{"formula": "La5Au2Ge2", "sg": "No. 64", "xc": "r²SCAN", "N(EF) with SOC [per eV per atom]": 0.77}
{"formula": "BaLaAu2Sb2", "sg": "No. 194", "xc": "r2SCAN+rVV10", "calculated band-gap energy (incl. SOC) [eV]": 0.00}
{"formula": "Ba3CaRu2O9", "sg": "P63/mmc", "xc": "r²SCAN", "VB1–VB2 splitting in the spin channel of the VBM [eV]": 0.00}
{"formula": "GdYO2(OH)2", "sg": "Pm", "xc": "r²SCAN", "NN O–H separation [Å]": 0.96, "NN Y–O separation [Å]": 2.27, "NN Gd–O separation [Å]": 2.29}